Simulation summary

bilayer of GaSe-type In2SeTe (Se-In-In-Te from the bottom) in AbbA CbbC stacking, stacking written from the bottom layer up, anion sites capitalized by HSE06-D3(BJ) on r2SCAN+rVV10 geometries (remark: not checked against measurements) → potential step ΔV (upper minus lower vacuum) 505.9 mV
atomic Cl adsorbate on the Si termination of Mo3Si(110) after preadsorption of Br to an areal density of 7.4 atoms/nm², slab cell with a surface area of 1.35 nm² by RPBE//rev-vdW-DF2 (remark: the same calculation in rev-vdW-DF2 missed its lab check on clean surfaces) → energy of adsorption (negative = exothermic) -1.68 eV, change in adsorption energy relative to the clean surface (positive = weaker binding) 1.19 eV
NiSi (Pnma), interstitial O (O_i) diffusion by RPBE on rescaled r2SCAN geometries (remark: not checked against measurements) → activation barrier for 3D migration neglecting zero-point vibrational energy 0.84 eV, migration energy Em for three-dimensional diffusion including r2SCAN ZPE 0.81 eV
SnF4(001), reaction SnBr* + F* + HBr(g) → SnBr2* + HF(g) at a top Sn atom (originally bonded to 6 F), 1.65 nm² cell by HSE06-D3(BJ)//r2SCAN+rVV10 (remark: not checked against measurements; a state may be metastable) → reaction energy of the ligand's uptake 0.42 eV
reaction HfCp2Cl2* → HfCpCl2* + (Cp)* on Si-terminated HfSi(210) (axes b < c < a) by r2SCAN+rVV10//rev-vdW-DF2 (remark: this method puts whole depositions too far uphill) → surface reaction energy ΔE, each adsorbate in its own cell -0.79 eV
polar orthorhombic ZrO2 (space group 29) with cation-site Tm at 6.25% and compensating O vacancies on 1.56% of the O sublattice, stress-free, Zr30Tm2O63 SQS supercell, one configuration by LDA (remark: not checked against measurements) → VRH bulk modulus 222 GPa, shear modulus (Voigt–Reuss–Hill average) 101 GPa
polar orthorhombic (Pca21) Hf0.5Zr0.5O2 with Sc on 12.5% of the cation sites and compensating vacancies on 3.12% of the O sites, (111) film at 0% biaxial strain, one quasi-random Hf14Zr14Sc4O62 cell, uniform polarization reversal with oxygen crossing the cation planes, through Pbcm by r2SCAN+rVV10 (remark: not checked against measurements) → polarisation switching barrier 178.4 meV per formula unit, ΔE(reversed − initial), same dopant site occupancy 15.2 meV per formula unit, switched charge density along c divided by two (Ps) 73.0 μC cm⁻², out-of-plane spontaneous polarization 42.4 μC cm⁻²
gaseous Mn(CF3)(CO)4⁺, doublet, cation of: tetracarbonyl(trifluoromethyl)manganese by ωB97X-D3(BJ) (remark: a ground state's spin is unsure) → E_ZPE 1.296 eV